Task: estimate the r²SCAN+rVV10 with HSE06 band edges result for an AlInP2(112) [zincblende (110)]/Sr4P2O(001) heterostructure.
Answer: valence-band offset (AlInP2 minus Sr4P2O) -0.149 eV and conduction-band offset (AlInP2 minus Sr4P2O) 0.132 eV

Q: What does r²SCAN+rVV10 with HSE06 band edges give for P-3m1 MgI2(0001) on R-3m KPrS2(0001) (remark: 4f levels left out)?
A: The valence-band offset (MgI2 minus KPrS2) is -3.48 eV and the conduction-band offset (MgI2 minus KPrS2) is -2.42 eV.

Task: estimate the r²SCAN+rVV10 with HSE06 band edges result for Cmce P(010) on Fm-3m BaTe(100).
Answer: valence-band offset (P minus BaTe) 0.342 eV and conduction-band offset (P minus BaTe) -1.31 eV

Q: What does r²SCAN+rVV10 with HSE06 band edges give for Fm-3m MgO(100) on Fd-3m Ge(110), fit 4?
A: The valence-band offset (MgO minus Ge) is -1.83 eV and the conduction-band offset (MgO minus Ge) is 4.19 eV.
In the lab, the interface of Ge with MgO shows a valence band offset of 3.68 eV (Ge's edge is the higher, MgO film on n-type Ge(001), XPS core-level) and a conduction band offset of 3.48 eV (MgO's edge is the higher, from measured valence offset and band gaps 7.83 and 0.67 eV, XPS core-level).

Task: estimate the r²SCAN+rVV10 with HSE06 band edges result for a Sc2Se3(001)/CdTe(110) heterostructure.
Answer: valence-band offset (Sc2Se3 minus CdTe) -0.0151 eV and conduction-band offset (Sc2Se3 minus CdTe) -0.0573 eV

Task: estimate the r²SCAN+rVV10 with HSE06 band edges result for Fm-3m AgBr(111) on R-3c Al2O3(0001).
Answer: valence-band offset (AgBr minus Al2O3) 0.948 eV and conduction-band offset (AgBr minus Al2O3) -5.30 eV

Q: What does r²SCAN+rVV10 with HSE06 band edges give for a La2Zr2O7(110)/Cu2GeSe3(010) heterostructure?
A: The valence-band offset (La2Zr2O7 minus Cu2GeSe3) is -2.44 eV and the conduction-band offset (La2Zr2O7 minus Cu2GeSe3) is 2.62 eV.

Q: What does r²SCAN+rVV10 with HSE06 band edges give for P21/m HfSe3(001) on F-43m GaN(110)?
A: The valence-band offset (HfSe3 minus GaN) is 0.198 eV and the conduction-band offset (HfSe3 minus GaN) is -1.98 eV.